DFT results

Compound  Space group  Case  Theory  Remark  Result
YSF  P-6m2  temperature: 300, grain: 20  r2SCAN  -  κ$_{L}$ along c at 300 K (r2SCAN-BTE) 7.64 W/m·K
Zn$_{2}$Al$_{2}$SnAs$_{4}$Se  I-4m2  -  r2SCAN  -  rigidity modulus 35 GPa; Young's modulus (Y) 89 GPa
Fe$_{14}$CoAl  Cmmm  (021) surface plane  r2SCAN  -  surface energy 2.54 J m⁻²
Ru$_{2}$Si  Pnma  -  r2SCAN  -  bulk modulus B 281 GPa
ReO$_{3}$  P6/mmm  -  r2SCAN  the magnetic order is undecided  net magnetization 0.09 μB per atom
Sc3Zr2N5  C2/m  -  r2SCAN  -  mean atomic volume 11.6 Å3/atom
IrPTe  Pbca  -  r2SCAN  -  highest principal lattice thermal conductivity (LTC) at 300 K from an r2SCAN phonon BTE calculation 29.70 W/m·K; lattice thermal conductivity enhancement on isotopic purification at 300 K (r2SCAN) 7.6 %
Na$_{2}$CuTiO$_{4}$  P-1  -  r2SCAN+U  the magnetic order is undecided  net magnetization 0.12 μB per atom
MoTeSe  P6$_{3}$mc  -  G0W0 with spin-orbit coupling  -  computed bandgap energy 1.01 eV
LiTiO$_{2}$  Pmmn  -  r2SCAN, from the optical spectrum  -  ħω_p (Drude) 1.60 eV
Ba$_{6}$PtGeBi  P-6  -  r2SCAN  -  mean atomic volume 39.5 Å3/atom
KIn$_{2}$Sb$_{2}$  R-3m  (01-12) surface plane  r2SCAN+rVV10  -  surface energy 0.26 J m⁻²
Bi3Ir8Sb5Se6S2  R3  -  r2SCAN  -  mass density 11.33 g cm⁻³; formation energy with respect to competing phases 19 meV atom⁻¹; atomisation energy per atom 4.50 eV per atom
MnPt3O4  Pm-3n  -  r2SCAN+U  -  mean atomic volume 12.0 Å3/atom
Cd4In8Sn4AsP15  Cm  (121) surface  r2SCAN+rVV10  -  surface energy 0.84 J m⁻²
Al$_{3}$AsS$_{3}$  Cm  temperature: 300  Boltzmann equation in PET-MAD, on a structure that the potential relaxed and DFT didn't  -  average phonon thermal conductivity at 300 K from Boltzmann transport with an ML potential 18.49 W/m·K; phonon thermal conductivity in the direction of highest conductivity at 300 K from Boltzmann transport calculations with an ML potential 25.31 W/m·K; smallest principal value of the MLIP-based BTE lattice thermal conductivity tensor at 300 K 11.51 W/m·K; κ$_{L}$,max/κ$_{L}$,min at 300 K (MLIP, BTE) 2.20; mean lattice contribution to the thermal conductivity at 300 K with all elements monoisotopic (Boltzmann equation, machine-learnt potential) 18.66 W/m·K; mean relative phonon linewidth at 300 K (BTE, machine-learning potential) 0.64 %
Si7Se12S2  C2  -  HSE06  -  mean atomic volume 45.3 Å3/atom
NdAlO$_{3}$ perovskite  R-3c  (10-14) surface plane  r2SCAN+rVV10  -  surface energy 1.83 J m⁻²
CdZnSiSe$_{4}$  I-4  -  HSEsol  -  enthalpy of formation -0.67 eV per atom
Mo$_{3}$AlGe$_{5}$  C2  -  r2SCAN  -  mass density 8.36 g cm⁻³; formation energy with respect to competing phases 32 meV atom⁻¹; atomisation energy per atom 4.58 eV per atom; total DOS at the Fermi energy 0.36 per eV per atom
Sc2ReAl  Fm-3m  -  r2SCAN, with independent particles  -  k$_{film}$(365 nm) 2.91; real part of the film's complex refractive index at 365 nm 3.27
LiAlSi$_{3}$  Pnma  -  r2SCAN  -  net magnetization 0.00 μB per atom
ordered GeSe$_{0.25}$S$_{1.75}$  C2/c  -  r2SCAN+rVV10  without LO-TO splitting  highest optical phonon frequency at Γ 434 cm^-1
Y$_{2}$Fe$_{15}$Ga$_{2}$  R-3m  -  phonons alone in PBEsol, with the spins held in order, at 300 K  relaxed again to a volume 10% smaller than its try's  ρ$_{ph}$(300 K) 68.25 μΩ·cm; electron MFP for e-ph scattering ℓ$_{e}$-ph(300 K) 2.9 nm
NbReSi  P-62m  -  PBEsol  -  enthalpy of formation -0.55 eV per atom
ordered Mg$_{0.5}$Hg$_{0.25}$Zn$_{0.25}$Sb  P2$_{1}$  temperature: 600, bands: hse06, carriers: electrons, doping: 19  phonons at Γ and the response to a field (r2SCAN)  -  relative permittivity ε$_{r}$ (static, AMSET input) 33.6; effective polar phonon frequency in energy units 11 meV
BiAuS$_{2}$  P3m1  -  rev-vdW-DF2  -  computed bandgap energy 0.08 eV
BaV$_{4}$O$_{9}$  P2/c  -  r2SCAN+U  without scattering by spins  BTE-calculated LTC along the a axis at 300 K using r2SCAN+U 2.28 W/m·K; lattice thermal conductivity along the b axis at 300 K (BTE, r2SCAN+U) 4.46 W/m·K; c-axis lattice thermal conductivity at 300 K from the Boltzmann transport equation with r2SCAN+U 4.40 W/m·K; phonon thermal conductivity κ$_{ph}$ in the direction where it is highest, from the Boltzmann equation with r2SCAN+U at 300 K 4.46 W/m·K; average κ$_{L}$ at 300 K without isotope scattering (r2SCAN+U, phonon BTE) 3.59 W/m·K
Cs$_{2}$Pt$_{3}$HfTe$_{6}$  R-3m  (0001) surface plane  r2SCAN+rVV10  -  VBM depth below vacuum 3.22 eV
HfTi2Nb4  R-3m  (01-15) surface  r2SCAN  -  electron work function 3.50 eV
BaAl$_{3}$  Cmcm  -  r2SCAN  -  enthalpy of formation -0.26 eV per atom
Li$_{2}$BeSnTe$_{4}$  I-4  species: H2O O2  r2SCAN+rVV10  -  energy liberated on incorporation of H$_{2}$O 2.63 eV per molecule; first-step gravimetric H$_{2}$O capacity 2.8 %; energy liberated on incorporation of O$_{2}$ 10.25 eV per molecule; first-step gravimetric O$_{2}$ capacity 2.5 %